DFT results

Task: estimate the r2SCAN+U result for tetragonal vanadium antimonate (VSbO4) (I41md, tetragonal).
Answer: spin polarisation of the current along its most favourable direction 0.0 %, maximum altermagnetic spin splitting 0.00 eV, average AM spin splitting 0.000 eV and E(lowest non-altermagnetic order) − E(lowest altermagnetic order) -27.5 meV per magnetic atom

Task: estimate the HSE06 hybrid DFT result for rhombohedral lanthanum bismuth aluminum oxide (LaBiAl2O6) (R3, rhombohedral).
Answer: computed VBM–CBM gap 4.7 eV

Q: What does r2SCAN meta-GGA give for KMnZnSb2 (I-4m2)?
A: The atomic volume is 28 Å³ per atom.

Q: What does r2SCAN meta-GGA give for Co3Zn (Pm-3m)?
A: The computed VBM–CBM gap is 0.0 eV.

Q: What does r2SCAN+rVV10 give for rhombohedral potassium hexafluorobromate (KBrF6) (R-3m, rhombohedral)?
A: The formation energy is -1.6 eV per atom.

Task: estimate the r2SCAN meta-GGA result for tetragonal Cd5Na3K2O5F5 (P4mm, tetragonal).
Answer: formation energy -2.0 eV per atom

Q: What does r2SCAN meta-GGA give for tetragonal Zr-Cd-In compound ZrCdIn2 (I4/mmm, tetragonal)?
A: The magnetic moment per atom is 0.0 μB per atom.

Q: What does r2SCAN meta-GGA give for K3GdF6 (P21/c) (remark: the magnetic order is undecided)?
A: The maximum magnetic moment on an individual atom is 6.83 Bohr magnetons, the saturation magnetisation μ_0M_s is 0.43 T and the energy by which FM order is favored over the best competing order is 0.0 meV per magnetic atom.

Q: What does r2SCAN+rVV10 give for rhombohedral neodymium tin antimonide (NdSn4Sb5) (R-3m, rhombohedral)?
A: The atomic volume is 30 Å³ per atom.

Q: What does r2SCAN+D4 give for cubic arsenic pentachloride (AsCl5) (P-43m, cubic)?
A: The density is 2.21 g/cm³ and the ΔE vs. competing phases is 55 meV/atom.

Q: What does r2SCAN meta-GGA give for tetragonal Ba-Mg-Rh compound BaMg2Rh2 (I4/mmm, tetragonal)?
A: The computed VBM–CBM gap is 0.0 eV.

Q: What does DFT (PBE) give for tetragonal Nb-Ru compound NbRu (P4/mmm, tetragonal)?
A: The modulus of rigidity is 54.5 GPa and the Young modulus is 152 GPa.